Simulation summary

compound  space group  theory  calculated band gap [eV]  experiment
TiS2 (titanium sulfide)  R-3m, no. 166  HSE06 hybrid DFT  0.7  TiS2 (C6, P-3m1): optical gap = 0.7 eV (298 K, Ti1+xS2, x near 0)